Simulation summary

Compound	System	Method	Remark	Specific resistance added to the clean boundary's [fΩ m²]	Specific resistance [fΩ m²]	Mean electron reflection probability (incident from the (1 -4 0) grain) [%]	Mean electron reflection probability (incident from the (-10 -2 7) grain) [%]	Landauer conductance per area [×10¹⁵ S/m²]
interstitial O at the asymmetric 48.9° Σ51 (1 $\bar{4}$ 0)/($\bar{1}$0 $\bar{2}$ 7) grain boundary in bcc Mo	number 2 of 121 candidate sites, most stable first, ranked by a machine-learned force field, solute areal density 0.81 nm⁻²	LAK + Landauer transport	the same calculation in r2SCAN missed its lab check on pure metals' clean boundaries	0.041	1.11	57.4	55.4	0.5094